MoFeIr₂ [I4̄m2, tetragonal] was studied in PET-OMat-S (machine-learned potential), where its Voigt–Reuss–Hill shear modulus equals 152.0 GPa, its isotropic Young's modulus in the Voigt–Reuss–Hill (VRH) scheme equals 367.7 GPa, its elastic stiffness constant C11 equals 367.8 GPa, its elastic stiffness constant C12 equals 176.9 GPa, its elastic stiffness constant C13 equals 129.2 GPa and its elastic stiffness constant C33 equals 309.3 GPa.

Fe3Ag3O4 [R-3m] was studied in PET-OMat-S (machine-learned potential) (remark: not the ground state), where its Voigt–Reuss–Hill shear modulus equals 4.36 GPa, its isotropic Young's modulus in the Voigt–Reuss–Hill (VRH) scheme equals 12.41 GPa, its elastic stiffness constant C11 equals 50.93 GPa, its elastic stiffness constant C12 equals 38.52 GPa, its elastic stiffness constant C13 equals 11.82 GPa and its elastic stiffness constant C33 equals 33.97 GPa.

Hf₃RuCd₂ [P4/mmm, tetragonal] was studied in PET-OMat-S (machine-learned potential), where its Voigt–Reuss–Hill shear modulus equals 37.81 GPa, its isotropic Young's modulus in the Voigt–Reuss–Hill (VRH) scheme equals 101.4 GPa, its elastic stiffness constant C11 equals 170.3 GPa, its elastic stiffness constant C12 equals 81.60 GPa, its elastic stiffness constant C13 equals 88.44 GPa and its elastic stiffness constant C33 equals 114.1 GPa.

Within PET-MAD-S 1.6 (machine-learned potential), Ti₂GaC [R3m, rhombohedral] is found to have a Voigt–Reuss–Hill shear modulus of 95.94 GPa, an isotropic Young's modulus in the Voigt–Reuss–Hill (VRH) scheme of 232.9 GPa, an elastic stiffness constant C11 of 274.6 GPa, an elastic stiffness constant C12 of 71.38 GPa, an elastic stiffness constant C13 of 69.03 GPa and an elastic stiffness constant C33 of 253.1 GPa.